Computed values

According to RPBE//r2SCAN+rVV10, the removal of one surface atom as CuCl2(g) on initially clean Cu(110) after adsorption of 2.8 Cl atoms per nm² (0.72 nm² surface cell) (remark: not checked against measurements; an upper bound) has an energy of removal at the most favourable site found, using surface ligands where any are needed of 3.17 eV.

At the r2SCAN level, planar-constrained hexagonal h-Al0.75Sc0.25N with 16.7% of the cations replaced by Ga (in-plane lattice fixed to that of wurtzite (0001) at +2% biaxial strain, one Al28Sc12Ga8N48 special quasirandom structure) (remark: not checked against measurements) shows an a of 3.296 Å and a unit-cell parameter c of 4.474 Å.

At the PBE0-D3(BJ)//ωB97X-D3(BJ) level, the gas-phase dissociative ionization e⁻ + HfCp2F → HfCp2⁺ + F + 2 e⁻ (remark: not checked against measurements) shows a thermodynamic threshold energy at 0 K of 11.96 eV.

According to CCSD(T)//ωB97X-D3(BJ), the gas-phase ion-pair formation e⁻ + SnH3Me → SnH2Me⁺ + H⁻ + e⁻ (remark: not checked against measurements) has a thermodynamic threshold energy at 0 K of 9.65 eV.

At the ωB97M-V//r2SCAN+rVV10 level, the reaction O-H* + AlEt3 → O-AlEt2* + C2H6 (AlEt3 = triethylaluminium) at a full inhibitor layer of (dimethylamino)trimethylsilane (bound by SiMe3(NMe2) + H* → SiC3H9* + C2H7N; 2.8 per nm²) on amorphous SiO2 with 4.1 OH/nm² (1.45 nm² supercell) (remark: not checked against measurements; one patch of a glass that a learned potential made; the slab has a lower form) shows a ΔE‡ relative to the separated reactants of 0.87 eV, a reaction barrier from the adsorbed state of 1.66 eV, a ΔE‡ shift of the TS level by the inhibitor (inhibited − uninhibited, best site on each) of 1.74 eV, an energy change of reaction from isolated reactants to adsorbed products of -2.29 eV and a reaction energy between isolated reactants and isolated products of -2.14 eV.

According to r2SCAN, a Zn atom (neighbours O at 1.98, 2.00, 2.01, 2.08 and 2.47 Å; H at 1.70 Å; nearest metal Zn at 2.89 Å; 1.7 Å from the defect) at interstitial H (charge 0; as H on metal; nearest metals Zn at 1.7 Å, In at 2.1 Å, In at 2.4 Å, In at 3.0 Å and In at 3.3 Å) in amorphous In-Zn oxide (In:Zn = 1:1) (remark: a learned potential made the glass; the structure isn't a minimum in HSE06; this form is never the stable one in HSE06) has a site-projected s spin magnetisation (PAW sphere) of -0.014 electrons, an on-site p spin magnetisation within the PAW radius of -0.009 electrons and a d-orbital spin population in the atom's PAW sphere of 0.103 electrons.

At the scalar-relativistic r2SCAN level, an isolated system of one neutral gallium atom and one neutral lutetium atom (lowest-lying state found, rV(r)/(Z_1Z_2) in atomic units) (remark: not checked against measurements) shows an interatomic screening function at 0.8 Å separation of 0.0110, an interatomic screening function at 0.9 Å separation of 0.00749, an interatomic screening function at 1 Å separation of 0.00519, an interatomic screening function at 1.1 Å separation of 0.00362, an interatomic screening function at 1.2 Å separation of 0.00253 and an interatomic screening function at 1.3 Å separation of 0.00178.

At the HSE06 level, chromium incorporated on the gallium sublattice in InGaZnO4 (IGZO) [P2/m, No. 10] (cation-ordered structure, total magnetic moment 1 μB for q = +2 and 2 μB for q = +1) (remark: such values missed their lab check) shows an energy released on relaxing charge state +2 from the equilibrium geometry of charge state +1 to its own of 1.01 eV, a Huang-Rhys parameter for charge state +2, from the relaxed geometry of charge state +1 of 25, an effective phonon energy ħΩ in charge state +2, along the +2/+1 configuration coordinate of 36 meV, an energy released on relaxing charge state +1 from the equilibrium geometry of charge state +2 to its own of 1.09 eV, a Huang-Rhys parameter for charge state +1, from the relaxed geometry of charge state +2 of 28 and an effective phonon energy ħΩ in charge state +1, along the +2/+1 configuration coordinate of 35 meV.

According to ωB97M-V//PBE0-D3(BJ), the gas-phase reaction SnMe(NMe2)3 + H2O → SnMe(NMe2)2(OH) + HNMe2 (remark: not checked against measurements; the barrier from the reactants' complex may be much higher) has an enthalpy of activation at 298 K (one step, relative to separated reactants) of 0.1 kJ mol⁻¹, an activation Gibbs energy ΔG‡ at 298 K and 1 bar for a single step, with separated reactants as the zero of energy of 48 kJ mol⁻¹, an activation Gibbs energy ΔG‡ at 500 K and 1 bar for a single step, with separated reactants as the zero of energy of 79 kJ mol⁻¹ and an activation Gibbs energy ΔG‡ at 700 K and 1 bar for a single step, with separated reactants as the zero of energy of 110 kJ mol⁻¹.

At the r2SCAN+rVV10 level, C-for-Se substitution in a freestanding 2H-phase WSe2 monolayer (remark: not checked against measurements) shows a formation energy when neutral (from graphite and solid Se) of 3.11 eV.

At the r2SCAN-D4//PBE0-D3(BJ) level, the gas-phase reaction TaCl4(OPh) → TaCl4 + OPh (remark: not checked against measurements) shows a bond dissociation energy at 298 K (as an enthalpy) of 308.4 kJ mol⁻¹.

According to LAK on r2SCAN geometries, I-substituted ZnO (P63mc, O-site dopant fraction 6.25%, dopant concentration 2.6×10²¹ cm⁻³) (periodic neutral impurities, r2SCAN lattice of the undoped host, spin-orbit coupling neglected) (remark: the same calculation in HSE06 missed its lab check; the mass is rough, as the band is strongly mixed) has an electron optical effective mass of 0.601 mₑ and an unscreened plasma frequency of 2.46 eV.

At the r2SCAN-D4//ωB97X-D3(BJ) level, the gas-phase dissociative ionization e⁻ + SiH2MeCl → SiHMeCl + H⁺ + 2 e⁻ (remark: not checked against measurements) shows a thermodynamic threshold energy at 0 K of 17.33 eV.

At the rev-vdW-DF2 level, CH3CCC(CH3)O/CoSi2(110) with mixed Co/Si termination shows a minimum adsorbate–surface C–Si distance of 1.88 Å, a minimum adsorbate–surface C–Co distance of 1.95 Å, a minimum adsorbate–surface O–Si distance of 1.75 Å, a maximum C-C bond length within the adsorbate of 1.51 Å and a carbon–oxygen bond length in the adsorbate of 1.37 Å.

At the ωB97M-V//PBE0-D3(BJ) level, the gas-phase reaction Ni(PF3)3 → Ni(PF3)2 + PF3 (remark: this method missed its lab check) shows a bond dissociation energy at 298 K (as an enthalpy) of 139.3 kJ mol⁻¹, a ΔG_rxn at 298 K and 1 bar of 96 kJ mol⁻¹, a ΔG_rxn at 500 K and 1 bar of 63 kJ mol⁻¹ and a ΔG_rxn at 700 K and 1 bar of 31 kJ mol⁻¹.

According to r2SCAN+rVV10, the reaction Hf(NEtMe)4 → Hf(NEtMe)3* + NEtMe* (Hf(NEtMe)4 = tetrakis(ethylmethylamido)hafnium) at a full inhibitor layer of butanal (bound by butanal → C4H7O* + ½ H2; 4.0 per nm²) on clean W(110) (1.48 nm² supercell) (remark: not checked against measurements; from a constrained structure, not a true saddle; the inhibitors move aside, over an unknown barrier) has a ΔE‡ relative to the separated reactants of 3.34 eV, a reaction barrier from the adsorbed state of 4.09 eV and a ΔE‡ shift of the TS level by the inhibitor (inhibited − uninhibited, best site on each) of 6.61 eV.

According to r2SCAN + T-matrix and Boltzmann transport, indium incorporated on the gallium sublattice in GaN (gallium nitride) (direction-averaged value for charge-neutral defects) (remark: this method missed its lab check) has a κph (T = 300 K, n_def = 1 × 10¹⁷ cm⁻³) of 240 W/m-K, a lattice thermal conductivity κL (300 K, 1e18 defects/cm³) of 238 W/m-K, a κph (T = 300 K, n_def = 1 × 10¹⁹ cm⁻³) of 219 W/m-K, a κ_latt(300 K) at a defect concentration of 1×10²⁰ cm⁻³ of 148 W/m-K and a κph (T = 300 K, n_def = 1 × 10²¹ cm⁻³) of 62.6 W/m-K.

According to scalar-relativistic r2SCAN, an isolated pair of neutral B and Mn atoms (lowest electronic state found, positive if the Mn end is positive) has a dipole moment with the atoms 0.35 Å apart of 1.96 D, a dipole moment with the atoms 0.4 Å apart of 1.69 D, a dipole moment with the atoms 0.45 Å apart of 1.56 D, a dipole moment with the atoms 0.5 Å apart of 1.56 D, a dipole moment with the atoms 0.6 Å apart of -3.25 D and a dipole moment with the atoms 0.7 Å apart of -2.99 D.

At the B2GP-PLYP-D3(BJ)//ωB97X-D3(BJ) level, the electron-induced cleavage of a free Ni(CO)3(OH2) molecule into neutral Ni(CO)2(OH2), the CO⁺ fragment ion and 2 outgoing electrons (remark: not checked against measurements) shows a thermodynamic threshold energy at 0 K of 15.39 eV.

According to r2SCAN, the 12 O atoms (those within 4 Å of the defect) at an O vacancy holding one H (charge +1; as H on metal; the missing O was bonded to 3 In; nearest metals In at 2.1 Å, In at 2.2 Å, In at 2.6 Å, Zn at 3.3 Å and Zn at 3.5 Å) in a-InGaZnO (In:Ga:Zn = 3:1:2) (remark: not checked against measurements; a learned potential made the glass; without the cell's charged background, about 0.2 eV higher per unit of positive charge) has a mean O 1s binding energy shift in the initial-state approximation, relative to the same atoms without the defect of -0.07 eV.

At the r2SCAN level, substitutional iron in Si (silicon) (most favourable atomic arrangement for each defect charge) (remark: the spin is unsure) shows a (+/0) level relative to the valence band maximum of 0.04 eV, a pressure coefficient of the (+1/0) charge transition level with respect to the valence band edge of 2 meV/GPa and a d[EC − ε(+1/0)]/dP of -19 meV/GPa. As measured, Si (Fd-3m) has a defect level above the valence band of 0.4 eV (for Fe, donor).

At the r2SCAN level, ZrN (zirconium nitride) [Fm-3m, No. 225] shows a Bader charge of Zr (on the site beside 6 N) of 1.97 e and a Bader charge of N (on the site beside 6 Zr) of -1.97 e.

According to r2SCAN+rVV10, the SiH3(NiPr2) adsorption complex on OH-covered amorphous Al2O3, with 7.2 OH groups/nm² (molecularly adsorbed at 0.90 per nm²) (remark: not checked against measurements; one small patch, and a learned potential made the glass; the surface is metastable, as it has a lower form) has an adsorption energy, defined as E(adsorbate/surface) − E(surface) − E(free adsorbate) of -0.96 eV.

According to rev-vdW-DF2 on r2SCAN+rVV10 geometries, one CO molecule in hydrogenated amorphous silicon nitride (SiN:H) with 20% H (modelled as Si44N62H26) (at one cell's bottleneck, in a ring of 6 Si and 6 N atoms, centred 0.84 Å from the nearest atom of the undisturbed glass, closest contact C to H 1.89 Å) (remark: not checked against measurements; the glass is a bond-switching model; for the intact gas, which may also react with the glass) has a gas permeation barrier, taken as the maximum insertion energy along the easiest path through the glass with respect to the free gas of 3.41 eV and a percolation barrier for diffusion through the glass, measured from the deepest site of 3.82 eV.